Simulation summary

r²SCAN run on GaRh3 (space group No. 139), (100) facet, 5.7 Å thick finished: surface energy γ = 2.22 J m-2
MACE-MPA-0 (machine-learned potential) run on In2Cu2AgNi (space group No. 156), point defect Au(Ag), 1 in every 6 substituted finished: substitution energy = -0.32 eV
PET-MAD-S 1.6 (machine-learned potential) run on Ti2Mo2CN (space group Imm2), (010) surface, 8.4 Å film finished: surface energy γ = 2.27 J m-2
HSE run on ilmenite-type ZnTiO3 (space group R-3), Mg substituting for Zn, 1 in 8 finished: calculated largest spacing between adjacent energy levels near the Fermi level = 4.885 eV, calculated electronic gap between occupied and empty levels = 4.885 eV [lab value: undoped ZnTiO3 (R-3): band gap 3.1 eV]
SevenNet-0 (machine-learned potential) run on ordered GaP0.75As0.25 (space group No. 6), point defect Si(Ga) (site 1 of 4), 1 in every 16 substituted finished: substitution energy = 0.26 eV
GGA-PBEsol run on Ti2Ba3S7 (space group No. 139), point defect V(Ba)^{×} (9-fold site), supercell size: 24 atoms, reference: pure elements (remark: doubtful: the cell's symmetry or starting geometry may have kept it from a lower structure) finished: defect formation energy = 6.64 eV
HSE run on Sr3As2 (space group No. 71), (100) facet, 9.1 Å thick (remark: doubtful: it includes the strain energy of another functional's geometry) finished: surface energy γ = 0.74 J m-2
LAK run on cation-ordered rock salt NbLi3O4, point defect Fe(Nb), 1 in every 4 substituted finished: net spin magnetic moment per cell = 3 μB, largest single-site spin moment (m_max) = 2.523 μB
AM05 run on Ni2ZnAl2 (space group P-3m1), neutral Al vacancy, 30-atom cell finished: near-Fermi-level density of states (DOS, window half-width ≈ 0.4 eV) = 0.469 states/eV per atom
MACE-MPA-0 (machine-learned potential) run on Ca2Cu3Zn (space group P63/mmc), (10-10) surface, 4.6 Å film finished: surface energy γ = 0.57 J m-2
HSEsol run on PrKTe2 (space group No. 166) finished: largest single-site spin moment (m_max) = 2.057 μB
GGA-PBEsol run on ordered Rb0.2K0.8F, (110) film, film thickness ~11 Å, {321}-oriented with respect to the parent cubic axes finished: conduction band minimum below the vacuum level = 1.00 eV
PET-MAD-S 1.6 (machine-learned potential) run on Sn3ZrS4Se4 (space group No. 12), point defect Cl(S) (next to 3 Sn), 1 in every 8 substituted finished: substitution energy = -1.02 eV
HSE run on TiNi (space group No. 62), (100) facet, 10.2 Å thick (remark: doubtful: it includes the strain energy of another functional's geometry) finished: surface energy γ = 2.30 J m-2
PBEsol+SOC run on AmP (space group No. 225), (110) facet, 6.0 Å thick finished: workfunction = 3.29 eV
PET-OMAD-S (machine-learned potential) run on TaSi2C3 (space group No. 8), point defect Si(i)^{×}, supercell size: 36 atoms, reference: pure elements finished: defect formation energy = 3.78 eV